Task: estimate the DFT (PBEsol) result for the band of the O-H stretch of weakly hydrogen-bonded OH bonded to Si (mixed with the O-H stretch of weakly hydrogen-bonded OH bonded to La and Si; one mode per cell) at the reacting site after the step La-O-H* + Hf(NMe2)4 → La-O-Hf(NMe2)3* + HNMe2 (earlier: LaCp3 binds at O-H and loses Cp as CpH, then H2O replaces the grafted group's Cp with OH, releasing CpH (twice)) on α-cristobalite SiO2(101) slab bearing 4.9 single silanols (≡Si-OH) per square nanometer of surface (1.6 nm² cell) (remark: another conformer than in r2SCAN+rVV10; other bonds also changed, which the equation doesn't show; the product may have lower forms).
Answer: average bond length for the stretching mode 0.985 Å